{"formula": "CrNi₅(10-10)", "sg": "P-62m, hexagonal", "case": "11.0 Å film", "xc": "DFT (PBEsol)", "average nearest-neighbor distance [Å]": 2.413, "z_max − z_min of the slab's atomic positions [Å]": 9.758, "smallest interatomic separation [Å]": 2.389}
{"formula": "Ta₂CN(11-20)", "sg": "P3m1, trigonal", "case": "6.5 Å film", "xc": "r2SCAN meta-GGA", "average nearest-neighbor distance [Å]": 2.001, "z_max − z_min of the slab's atomic positions [Å]": 5.118, "smallest interatomic separation [Å]": 1.966}
{"formula": "ScGeTaO6", "sg": "P42nm", "case": "(100) surface, 7.0 Å film", "xc": "HSE06 hybrid DFT", "average nearest-neighbor distance [Å]": 1.866, "z_max − z_min of the slab's atomic positions [Å]": 6.769, "smallest interatomic separation [Å]": 1.752}
{"formula": "MgIn₂As₂(11-20)", "sg": "P6₃/mmc, hexagonal", "case": "8.1 Å film", "xc": "r2SCAN meta-GGA", "average nearest-neighbor distance [Å]": 2.636, "z_max − z_min of the slab's atomic positions [Å]": 6.713, "smallest interatomic separation [Å]": 2.582}
{"formula": "Sr₂CaP₄(010)", "sg": "Fdd2, orthorhombic", "case": "12.8 Å film", "xc": "HSE06 hybrid DFT", "average nearest-neighbor distance [Å]": 2.558, "z_max − z_min of the slab's atomic positions [Å]": 11.42, "smallest interatomic separation [Å]": 2.210}
{"formula": "Fe2PtNi4", "sg": "Cm", "case": "(010) surface, 5.1 Å film", "xc": "r2SCAN meta-GGA", "average nearest-neighbor distance [Å]": 2.400, "z_max − z_min of the slab's atomic positions [Å]": 3.878, "smallest interatomic separation [Å]": 2.320}
{"formula": "SrGa₂Si₂(11-20)", "sg": "P-3m1, trigonal", "case": "8.4 Å film", "xc": "r2SCAN meta-GGA", "average nearest-neighbor distance [Å]": 2.588, "z_max − z_min of the slab's atomic positions [Å]": 6.558, "smallest interatomic separation [Å]": 2.405}
{"formula": "SrAg₂GaS₄", "case": "(100)-oriented film, about 10 Å thick (on the ordered crystal's own axes), with Te for the outermost S", "xc": "DFT (PBEsol)", "average nearest-neighbor distance [Å]": 2.465, "z_max − z_min of the atomic positions [Å]": 10.24, "shortest interatomic distance between a substituted site and the remainder of the film [Å]": 2.592}
{"formula": "Ti3Zn2N", "sg": "P4132", "case": "(001) surface, 5.1 Å film", "xc": "r2SCAN meta-GGA", "average nearest-neighbor distance [Å]": 2.138, "z_max − z_min of the slab's atomic positions [Å]": 4.478, "smallest interatomic separation [Å]": 1.853}
{"formula": "SnTiNb2S8", "sg": "Cm", "case": "sheet, 1 layer", "xc": "r2SCAN+D3(BJ)", "average nearest-neighbor distance [Å]": 2.462, "z_max − z_min of the atomic positions [Å]": 3.103, "lattice parameter along the a axis [Å]": 3.459, "unit-cell parameter b [Å]": 12.14}
{"formula": "Y₂Sc₃GaN₆(100)", "sg": "C2/m, monoclinic", "case": "6.9 Å film", "xc": "HSE06 hybrid DFT", "average nearest-neighbor distance [Å]": 2.134, "z_max − z_min of the slab's atomic positions [Å]": 4.517, "smallest interatomic separation [Å]": 2.078}
{"formula": "RuPt(11-20)", "sg": "P-6m2, hexagonal", "case": "4.1 Å film", "xc": "r2SCAN meta-GGA", "average nearest-neighbor distance [Å]": 2.492, "z_max − z_min of the slab's atomic positions [Å]": 2.688, "smallest interatomic separation [Å]": 2.352}